{"formula": "delafossite CoPdO2", "sg": "R-3m", "case": "vacancy: Pd", "xc": "two-component LDA, unrelaxed", "positron lifetime with Pd missing [ps]": 189}